V2NbB (space group Cmcm) by r2SCAN -> interband ε2 (3 eV) 22, interband ε2 (5 eV) 13
PdCdBr5 (space group C2/c) by r2SCAN+rVV10 -> interband ε2 (0.5 eV) 0.15, interband ε2 (0.75 eV) 0.86, interband ε2 (1 eV) 1.7, interband ε2 (1.25 eV) 2.2, interband ε2 (1.5 eV) 2.8, interband ε2 (2 eV) 4.6